Calculations on Zn₄Se₃S [#215] (temperature: 300, grain: 20, mass of: S, mass: 16.0) with Boltzmann equation in the hybrid HSE06, with S's mass set to 16 yield a HSE06 Boltzmann-transport mean phonon thermal conductivity at room temperature with mass substitution on one element of 16.32 W/(m·K), a largest eigenvalue of the κl tensor at room temperature (Peierls–Boltzmann equation, HSE06, mass of one species rescaled) of 16.32 W/(m·K), a lowest directional κL at room temperature from the HSE06 phonon Boltzmann transport equation with one element's mass modified of 16.32 W/(m·K), a phonon thermal conductivity anisotropy (highest/lowest direction) at room temperature from the Boltzmann equation in HSE06, with mass substitution on one element of 1.00, an average isotopically pure lattice thermal conductivity at room temperature (BTE, HSE06, atomic mass of one element changed) of 17.28 W/(m·K) and a phonon ⟨Γ/ω⟩ at room temperature (HSE06, BTE, modified mass for one element) of 0.84 %.
With Boltzmann equation in the hybrid HSE06, with Ca's mass set to 137, we obtain for PbSb2O6-type CaSb2O6 [P-31m] (temperature: 300, mass of: Ca, mass: 137.0) a HSE06 Boltzmann-transport mean phonon thermal conductivity at room temperature with mass substitution on one element of 10.14 W/(m·K), a largest eigenvalue of the κl tensor at room temperature (Peierls–Boltzmann equation, HSE06, mass of one species rescaled) of 12.47 W/(m·K), a lowest directional κL at room temperature from the HSE06 phonon Boltzmann transport equation with one element's mass modified of 5.48 W/(m·K), a phonon thermal conductivity anisotropy (highest/lowest direction) at room temperature from the Boltzmann equation in HSE06, with mass substitution on one element of 2.28, an average isotopically pure lattice thermal conductivity at room temperature (BTE, HSE06, atomic mass of one element changed) of 10.38 W/(m·K) and a phonon ⟨Γ/ω⟩ at room temperature (HSE06, BTE, modified mass for one element) of 0.82 %.
With Boltzmann equation in the hybrid HSE06, with Be's mass set to 22, we obtain for Be₂TeSe [#122] (temperature: 300, mass of: Be, mass: 22.0) a HSE06 Boltzmann-transport mean phonon thermal conductivity at room temperature with mass substitution on one element of 43.51 W/(m·K), a largest eigenvalue of the κl tensor at room temperature (Peierls–Boltzmann equation, HSE06, mass of one species rescaled) of 43.52 W/(m·K), a lowest directional κL at room temperature from the HSE06 phonon Boltzmann transport equation with one element's mass modified of 43.48 W/(m·K), a phonon thermal conductivity anisotropy (highest/lowest direction) at room temperature from the Boltzmann equation in HSE06, with mass substitution on one element of 1.00, an average isotopically pure lattice thermal conductivity at room temperature (BTE, HSE06, atomic mass of one element changed) of 53.90 W/(m·K) and a phonon ⟨Γ/ω⟩ at room temperature (HSE06, BTE, modified mass for one element) of 0.30 %.
Calculations on CdZn₃O₄ [#156] (temperature: 300, mass of: Cd, mass: 24.3) with Boltzmann equation in the hybrid HSE06, with Cd's mass set to 24.3 yield a HSE06 Boltzmann-transport mean phonon thermal conductivity at room temperature with mass substitution on one element of 21.89 W/(m·K), a largest eigenvalue of the κl tensor at room temperature (Peierls–Boltzmann equation, HSE06, mass of one species rescaled) of 24.16 W/(m·K), a lowest directional κL at room temperature from the HSE06 phonon Boltzmann transport equation with one element's mass modified of 17.35 W/(m·K), a phonon thermal conductivity anisotropy (highest/lowest direction) at room temperature from the Boltzmann equation in HSE06, with mass substitution on one element of 1.39, an average isotopically pure lattice thermal conductivity at room temperature (BTE, HSE06, atomic mass of one element changed) of 23.14 W/(m·K) and a phonon ⟨Γ/ω⟩ at room temperature (HSE06, BTE, modified mass for one element) of 1.34 %.
Calculations on pekovite (SrSi₂B₂O₈) (temperature: 300, mass of: Sr, mass: 137.3) with Boltzmann equation in the hybrid HSE06, with Sr's mass set to 137.3 yield a HSE06 Boltzmann-transport mean phonon thermal conductivity at room temperature with mass substitution on one element of 4.84 W/(m·K), a largest eigenvalue of the κl tensor at room temperature (Peierls–Boltzmann equation, HSE06, mass of one species rescaled) of 5.29 W/(m·K), a lowest directional κL at room temperature from the HSE06 phonon Boltzmann transport equation with one element's mass modified of 4.24 W/(m·K), a phonon thermal conductivity anisotropy (highest/lowest direction) at room temperature from the Boltzmann equation in HSE06, with mass substitution on one element of 1.25, an average isotopically pure lattice thermal conductivity at room temperature (BTE, HSE06, atomic mass of one element changed) of 4.96 W/(m·K) and a phonon ⟨Γ/ω⟩ at room temperature (HSE06, BTE, modified mass for one element) of 1.21 %.
Calculations on Cd₂Sn₂Sb₃P [#5] (temperature: 300, mass of: P, mass: 121.8) with Boltzmann equation in the hybrid HSE06, with P's mass set to 121.8 (remark: k-mesh untested) yield a HSE06 Boltzmann-transport mean phonon thermal conductivity at room temperature with mass substitution on one element of 5.10 W/(m·K), a largest eigenvalue of the κl tensor at room temperature (Peierls–Boltzmann equation, HSE06, mass of one species rescaled) of 5.22 W/(m·K), a lowest directional κL at room temperature from the HSE06 phonon Boltzmann transport equation with one element's mass modified of 4.88 W/(m·K), a phonon thermal conductivity anisotropy (highest/lowest direction) at room temperature from the Boltzmann equation in HSE06, with mass substitution on one element of 1.07, an average isotopically pure lattice thermal conductivity at room temperature (BTE, HSE06, atomic mass of one element changed) of 5.15 W/(m·K) and a κ_lat(300 K) along the a axis from the BTE with HSE06 force constants and mass substitution on one element of 5.04 W/(m·K).